Q: What does HSE06-D3//r²SCAN+rVV10 give for InMe3 adsorbed on α-cristobalite SiO2(101) with 4.9 OCH3 per nm² (adsorbed as the whole molecule, 0.61 per square nanometre) (remark: not checked against measurements; at best metastable, as a reacted form is lower in r2SCAN+rVV10)?
A: The adsorption energy E$_{ads}$ (negative = exothermic) is -0.71 eV.

Q: What does r²SCAN+rVV10//rev-vdW-DF2 give for HCOOH adsorbed on F-precovered Rh(111) with 9.9 F atoms per nm² (simulation cell of 1.01 nm² in the surface plane) (remark: the same calculation in rev-vdW-DF2 missed its lab check on clean surfaces; the slab's lower magnetic state isn't used)?
A: The E$_{ads}$ (negative if bound) is -1.67 eV.